Computed values

When the reaction CBr4(g) → CBr3* + Br* (dissociative adsorption; CBr3 goes to the P atom and Br to the In atom) at two top atoms that surface each other across a trough (bare In and bare P) on bare InP(110) surface (in-plane supercell area 1.47 nm²) is calculated with RPBE//r2SCAN+rVV10 (remark: not checked against measurements), the adsorption energy before reaction (negative if bound) is 0.10 eV and the reaction energy (from the separated reactants to the product, at the best site found) is -0.68 eV.
When the reaction H2O(g) → OH* + H* (dissociative adsorption) at neighbouring atoms of two dimers in one row (bare Ge and bare Ge) on clean Si(001)-2×1 (2.36 nm² cell) is calculated with HSE06-D3(BJ)//r2SCAN+rVV10 (remark: not checked against measurements; the adsorbed state is at another site), the adsorption energy before reaction (negative if bound) is -0.88 eV.
When the reaction Si3H8(g) + H* → SiH3* + Si2H6(g) (exchange with a surface group; the molecule's Si atom gives one of its own H atoms to the leaving group, and takes the surface's) at a surface Si atom on H-covered Si(001)-2×1, strained by −1.5% in its plane (2.29 nm² cell) is calculated with HSE06-D3(BJ)//r2SCAN+rVV10 (remark: not checked against measurements), the adsorption energy before reaction (negative if bound) is -0.65 eV, the reaction energy (from the separated reactants to the separated products) is -0.33 eV, the reaction energy (from the separated reactants to the adsorbed products, before desorption) is -0.77 eV and the desorption energy of the gaseous product is 0.45 eV.
When the reaction O-H* + Zr(NMe2)4 → O-Zr(NMe2)3* + HNMe2 (first ligand exchange) on α-cristobalite SiO2(101) with 4.9 single silanols per nm² (1.63 nm² cell) is calculated with rev-vdW-DF2//r2SCAN+rVV10 (remark: not checked against measurements), the adsorption energy before reaction (negative if bound) is -0.97 eV, the reaction energy (from the separated reactants to the separated products) is -1.57 eV, the reaction energy (from the separated reactants to the separated products, at the best site found) is -1.72 eV, the reaction energy (from the separated reactants to the adsorbed products, before desorption) is -2.39 eV and the desorption energy of the gaseous product is 0.82 eV.
When the reaction O-ZnEt* + N2O → O-Zn(OEt)* + N2 (oxidant's insertion; following O-H* + ZnEt2 → O-ZnEt* + C2H6; the grafted Zn is bonded to one O and one OH of the surface) on hexagonal wurtzite ZnO(0001) surface hydroxylated with 5.6 bridge-bonded OH per nm² (in-plane supercell area 1.08 nm²) is calculated with ωB97M-V//r2SCAN+rVV10 (remark: not checked against measurements; the polar slab has an unscreened field), the adsorption energy before reaction (negative if bound) is -0.37 eV, the reaction energy (from the separated reactants to the separated products) is -3.29 eV, the reaction energy (from the separated reactants to the adsorbed products, before desorption) is -3.48 eV and the desorption energy of the gaseous product is 0.19 eV.
We ran ωB97M-V//r2SCAN+rVV10 on the reaction H2O(g) + H* → OH* + H2(g) (exchange with a surface group; the molecule's H atom bonds to the surface group's H atom, and the rest of the molecule stays on the surface) at a surface Ga atom on H-covered GaN(0001) (H on three top atoms in four, 1.05 nm² cell) (remark: not checked against measurements) and found that its adsorption energy before reaction (negative if bound) is -1.40 eV, its reaction energy (from the separated reactants to the separated products) is -0.37 eV, its reaction energy (from the separated reactants to the adsorbed products, before desorption) is -0.62 eV and its desorption energy of the gaseous product is 0.25 eV.
We ran r2SCAN+rVV10 on the reaction O-ZnEt* + H2O → O-Zn(OH)* + C2H6 (co-reactant's ligand exchange; following O-H* + ZnEt2 → O-ZnEt* + C2H6; the grafted Zn is bonded to one O and two OH of the surface) on hydroxylated beta-Ga2O3 (010) surface with 5.8 terminal and 5.8 bridging OH groups per square nanometre (in-plane supercell area 1.37 nm²) (remark: not checked against measurements) and found that its adsorption energy before reaction (negative if bound) is -0.93 eV, its reaction energy (from the separated reactants to the separated products) is -1.16 eV, its reaction energy (from the separated reactants to the separated products, at the best site found) is -1.26 eV, its reaction energy (from the separated reactants to the adsorbed products, before desorption) is -1.41 eV and its desorption energy of the gaseous product is 0.24 eV.
We ran rev-vdW-DF2//r2SCAN+rVV10 on the reaction B(CH3)3(g) → B(CH3)2* + CH3* (dissociative adsorption) at two neighbouring atoms of a step's edge (bare Si and bare Si) on otherwise H-covered 4H-SiC(000-1) with bilayer steps (2.62 nm² cell) (remark: not checked against measurements; a structure isn't fully relaxed; its electronic state is in doubt) and found that its adsorption energy before reaction (negative if bound) is -1.21 eV and its reaction energy (from the separated reactants to the product) is -2.41 eV.
We ran HSE06-D3(BJ)//r2SCAN+rVV10 on the reaction AsH3(g) → AsH2* + H* (dissociative adsorption; AsH2 goes to the Al atom and H to the As atom) at two bonded surface atoms (bare Al and bare As) on bare AlAs(110) surface (in-plane supercell area 1.36 nm²) (remark: not checked against measurements) and found that its adsorption energy before reaction (negative if bound) is -1.01 eV, its reaction energy (from the separated reactants to the product) is -0.44 eV and its reaction energy (from the separated reactants to the product, at the best site found) is -1.01 eV.
We ran r2SCAN+rVV10 on the etch step *Al + *OH + HBr(g) → *Al-Br + H2O(g) (HBr turning OH into H2O) on amorphous Al2O3 with 7.2 OH per nm² (1.11 nm² cell) (remark: not checked against measurements; one patch of a glass that a learned potential made; the surface is metastable, as it has a lower form) and found that its adsorption energy before reaction (negative if bound) is -0.52 eV and its reaction energy (from the separated reactants to the separated products, at the best site found) is -0.48 eV.
We ran r2SCAN+rVV10 on the etch step (*N)2SiF2 + FNO(g) → (*N)SiF3 + *N(NO) (FNO breaking the Si-N back bond; once the site has reacted with 1 HF; the site also has a dative bond to *NH2) on beta-Si3N4 (0001) surface bearing 6.0 NH2 and 6.0 NH per nm² (1.50 nm² slab cell) (remark: not checked against measurements) and found that its adsorption energy before reaction (negative if bound) is -0.48 eV and its reaction energy (from the separated reactants to the product) is -0.83 eV.
We ran ωB97M-V//r2SCAN+rVV10 on the ligand transfer F* + BCl3 → Cl* + BFCl2, which hands Cl to a top Zr atom (originally bonded to 5 F and 3 O; already with 2 Cl in place of as many F) on surface-fluorinated monoclinic ZrO2(-111) (F coverage: 18.0 atoms/nm²) (1.33 nm² slab cell) (remark: not checked against measurements; the starting surface has a lower form; the surface is metastable, as it has a lower form) and found that its adsorption energy before reaction (negative if bound) is -0.55 eV.